DFT results

r2SCAN-D4/SMD//B3LYP-D4 predicts that the Hf(OH)3-OSi(OH)3 + HF2⁻ reaction in water (Hf–O bond breaking, Hf silicate cluster model) (3 further explicit waters, etchant at 1 mol/L, a path on which the metal first binds the new group) (remark: this method missed its lab check; rough, as its top isn't a saddle; the metal has fewer neighbors than in many solids, so may react far more easily than its film; the metal may hold too few waters; ωB97M-V's barriers on metals are below measured ones; forms with a further bridge, which can be much lower, were left out) has a Gibbs free energy barrier at 25 °C (largest rise from the reactants or any preceding minimum) of 55.5 kJ/mol and a log10 of the reaction rate per bond in 1/s from the Eyring equation at 25 °C with 1 M etchant of 3.1. ωB97X-D3(BJ) predicts that gaseous Rh(Me-amd)(CO)2⁺ (doublet, cation of: dicarbonyl(N,N'-dimethylacetamidinato)rhodium) has a zero-point energy of 4.026 eV. r2SCAN+rVV10 gives a C atom (bonded to 3 H and C) of intact adsorbed EtSH on clean NiAl(110) (coverage 1.08 per nm²) an internuclear distance of the carbon-hydrogen bond of 1.09 Å, a C–C bond length of 1.51 Å and a z coordinate relative to the highest non-hydrogen atom of the slab without adsorbate of 4.7 Å. r2SCAN+rVV10 gives a neutral C atom on Si's site in H/Si(110) (1.25 nm² cell) (remark: this method missed its lab check) an E_seg (layer 6 → top layer), negative if favorable of -1.28 eV, an E_seg(6→2), negative = favourable of -0.47 eV, an E_seg(6→3), negative = favourable of -0.11 eV and a segregation energy from layer 6 to layer 4, negative if favorable of -0.04 eV. ωB97M-V//ωB97X-D3(BJ) predicts that the gas-phase dissociative ionization e⁻ + ZnCl(NMe2) → Zn(NMe2)⁺ + Cl + 2 e⁻ (remark: not checked against measurements) has a thermochemical threshold at 0 K of 11.89 eV. ωB97X-D3(BJ) predicts that the gas-phase reaction Hf(CH3)2Cp2 + Si(OH)(OSiH3)3 → Hf(OSi(OSiH3)3)(CH3)2Cp + CpH (second reactant: a molecular model of a lone silanol; surface modeled: silica) has a S(products) − S(reactants) at 298 K and 1 bar of 0.3 J/(mol K) and a ΔZPVE from reactants to products of -7.1 kJ/mol. RPBE//r2SCAN+rVV10 gives the etch step HCl(g) → Cl (on 3 Y) + H (on 1 O) (HCl splitting its H-Cl bond, starting over Y and O) on fluorinated bixbyite Y2O3(111), with 3.1 bridging F per nm² (1.94 nm² cell) (remark: not checked against measurements) an energy change on forming the product from the separated reactants of -1.99 eV. transition-state theory on optB88-vdW//r2SCAN+rVV10 predicts that tetrakis(tert-butoxo)hafnium adsorbed on bare Mo(110) (1.54 nm² cell) (remark: not checked against measurements) has an Arrhenius activation energy of molecular desorption at 250 °C of 2.89 eV, a log10 of the molecular desorption rate constant in s⁻¹ at 150 °C of -10.6, a log10 of the molecular desorption rate constant in s⁻¹ at 250 °C of -3.9, a log10 of the molecular desorption rate constant in s⁻¹ at 350 °C of 0.5 and a log10 of the molecular desorption rate constant in s⁻¹ at 450 °C of 3.7. transition-state theory on rev-vdW-DF2//r2SCAN+rVV10 gives C6H6 adsorbed on bare ruthenium(0001) (1.01 nm² cell) (remark: this method missed its lab check on desorption) an Arrhenius activation energy of molecular desorption at 250 °C of 2.39 eV, a log10 of the molecular desorption rate constant in s⁻¹ at 150 °C of -11.6, a log10 of the molecular desorption rate constant in s⁻¹ at 250 °C of -6.1, a log10 of the molecular desorption rate constant in s⁻¹ at 350 °C of -2.5 and a log10 of the molecular desorption rate constant in s⁻¹ at 450 °C of 0.2. LAK on r2SCAN geometries gives a Zn atom (bonded to 5 O at 1.99 to 2.27 Å) in amorphous Ga-Zn mixed oxide with a molar Ga-to-Zn ratio of 1:1 (defect-free, quenched sample 1) (remark: such values missed their lab check; a learned potential made the glass) a ⁶⁷Zn NQCC (C_Q) of 19.1 MHz. PBE0-D3(BJ) gives the gas-phase reaction Mo(NtBu)2(StBu)2 → Mo(NtBu)2(SH)(StBu) + Me2C=CH2 (remark: not checked against measurements) an enthalpy of reaction at 298 K of 89.3 kJ/mol and a reaction entropy at a temperature of 298 K and a pressure of 1 bar of 203 J/(mol K). dielectric-dependent range-separated hybrid r2SCAN predicts that Se vacancy in freestanding monolayer 1T-HfSe2 (remark: a shallow level, mostly set by the cell's size; depends on the cell's size; such values missed their lab check) has a double donor level (+2/+1) above Ev of 1.19 eV, a double donor level (+2/+1) below Ec of 0.87 eV, a (+2/+1) charge transition level relative to the vacuum level of -5.30 eV, a donor level (+1/0) above Ev of 1.50 eV, a donor level (+1/0) below Ec of 0.55 eV and a (+1/0) charge transition level relative to the vacuum level of -4.99 eV. DD-RSH-CAM gives a H atom occupying an O lattice site in α-quartz GeO2 a closest hydrogen–germanium distance, charge state +1 of 1.50 Å, a magnitude of the H displacement from its lattice site for defect charge +1 of 0.19 Å, a closest hydrogen–germanium distance, charge state 0 of 1.72 Å, a magnitude of the H displacement from its lattice site for defect charge 0 of 0.16 Å, a closest hydrogen–germanium distance, charge state -1 of 1.50 Å and a magnitude of the H displacement from its lattice site for defect charge -1 of 0.53 Å. r²SCAN predicts that a Tc atom occupying a Ga lattice site in GaP (net spin 1 μB at charge +1 and 0 μB at charge 0) (remark: such values missed their lab check) has an emission FWHM at 0 K for electron capture in charge state +1 of 0.12 eV. HSE06 on r2SCAN geometries gives an O atom (bonded to 2 Ga and 1 Zn; 2.94 Å from the defect) at an O vacancy holding one H (charge -1; as H on metal; the missing O was bonded to 2 Ga and 1 Zn; nearest metals Ga at 1.8 Å, Zn at 2.0 Å, Ga at 2.8 Å, Zn at 3.1 Å and Zn at 3.6 Å) in low-density a-InGaZnO4 model with ρ = 5.24 g·cm⁻³ (remark: such values missed their lab check; a learned potential made the glass; it may ionize in a larger cell; metals trap two of the electrons, and in HSE06 such forms are almost never as stable as charge +1) a ¹⁷O C_Q of -5.27 MHz. HISS predicts that non-defect Zn-O bond near the interface of a-InGaZnO4 covered by a-SiO2 (0.6 Å into the amorphous SiO2 from interface 1, total charge 0, reaction: Zn-O + HF → Zn-F + H-O) (remark: one path at one site in one model; an end point may not be fully relaxed; not checked against measurements) has a ΔEIS vs. neutral site + HF(g) of -0.15 eV, a ΔETS vs. neutral site + HF(g) of 1.10 eV and an energy of the reaction-path end point relative to the neutral site and HF at infinite separation of 0.94 eV. HISS + transition-state theory with r2SCAN prefactors predicts that molecular H2 at an interstitial site in a-In-Ga-O (In:Ga atomic ratio 2:1) (mean over sites beside voids) (remark: a learned potential made the glass; not checked against measurements) has a log10 of the per-second rate, lowest barrier, for H2 → metal-site H + hydroxyl at charge 0 and 100 °C of 2.3, a log10 of the per-second rate, lowest barrier, for H2 → metal-site H + hydroxyl at charge 0 and 250 °C of 5.2 and a log10 of the per-second rate, lowest barrier, for H2 → metal-site H + hydroxyl at charge 0 and 400 °C of 6.8. transition-state theory on optB88-vdW//r2SCAN+rVV10 gives the reaction MoCl5 → MoCl4* + Cl* at a full inhibitor layer of (dimethylamino)trimethylsilane (bound by SiMe3(NMe2) → SiC5H14N* + ½ H2; 2.0 per nm²) on bare W(110) (1.48 nm² cell, gas at 10 Pa) (remark: not checked against measurements; from a constrained structure, not a true saddle; the inhibitors move aside, over an unknown barrier; with estimated vibrations) an Arrhenius Ea of the reaction from the adsorbed state at 400 °C of 0.32 eV, a log10 of the forward rate constant from the adsorbed state (s⁻¹) at 400 °C of 10.8, a log kb (base 10, backward reaction, s⁻¹) at 400 °C of 11.9 and a log10 of the one-way (forward) rate per site in s⁻¹ at 400 °C, with no reverse reaction of 4.1. rev-vdW-DF2 gives the reaction Mo(NH)F5* → Mo(HF)NF4* on Mo/N-terminated β-Mo2N(001) (remark: this method missed its lab check; a lower path, on which other bonds change too, may exist) an energy barrier for the surface reaction from the adsorbed initial state of 1.26 eV. PBEsol ΔSCF on r2SCAN geometries predicts that interstitial H adjacent to a Zn atom occupying a Ga lattice site in β-Ga2O3 (charge 0, on the Ga site with 4 O at 1.84 to 1.87 Å, atom: O with 2 Ga at 1.81 to 1.88 Å and 1 Zn at 1.91 Å, 1.9 Å from the defect) (remark: such values missed their lab check) has a ΔEB(O 1s) relative to the same site in the perfect lattice of -0.64 eV and an O 1s XPS chemical shift vs. the mean of all oxygen sites in the defect-free crystal of -0.53 eV. HSE06 gives polar orthorhombic (Pca21) ZrO2 with Y on 6.25% of the cation sites and Ta on 6.25% of the cation sites (stress-free, one quasi-random Zr28Y2Ta2O64 cell, single domain, axis 1 the long one and 3 along the polarization as counted from fluorite) (remark: not checked against measurements) a piezoelectric charge constant d33 of -1.7 pm/V, a piezoelectric charge constant d31 of -4.9 pm/V, a piezoelectric charge constant d32 of -2.3 pm/V, a piezoelectric charge constant d15 of -4.1 pm/V, a piezoelectric charge constant d24 of 7.6 pm/V and a d33,f (clamped film, along c) of -3.71 pm/V. scalar-relativistic r2SCAN predicts that an isolated pair of neutral H and Ir atoms (lowest electronic state found, the interaction energy over the bare nuclei's repulsion) (remark: not checked against measurements; lacks spin-orbit coupling, which matters here) has a screening function Φ(R = 0.45 Å) of 0.0731, a screening function Φ(R = 0.5 Å) of 0.0592, a screening function Φ(R = 0.6 Å) of 0.0386, a screening function Φ(R = 0.7 Å) of 0.0250, a screening function Φ(R = 0.8 Å) of 0.0156 and a screening function Φ(R = 0.9 Å) of 0.00908. harmonic transition-state theory on RPBE//rev-vdW-DF2 predicts that the reaction TaI* + H* → Ta* + HI* on Al-terminated Al3Ta(110) (remark: a lower minimum lies just before the saddle) has a log10 of the forward rate coefficient in s⁻¹ per surface site at 200 °C, for unit coverages of the reactants of -7.1, a log10 of the forward rate coefficient in s⁻¹ per surface site at 300 °C, for unit coverages of the reactants of -3.4 and a log10 of the forward rate coefficient in s⁻¹ per surface site at 400 °C, for unit coverages of the reactants of -0.8. r²SCAN predicts that polar orthorhombic (Pca21) ZrO2 with Ge on 6.25% of the cation sites ((001) film at 0% biaxial strain, one quasi-random Zr30Ge2O64 cell, uniform polarization reversal with oxygen crossing the cation planes, through Pbcm) (remark: the same calculation in r2SCAN+rVV10 missed its lab check; real films switch at far lower fields) has a homogeneous-switching coercive field from the path's steepest slope, forward of 18.5 MV/cm and an Ec (intrinsic, max. path slope, backward) of 18.5 MV/cm.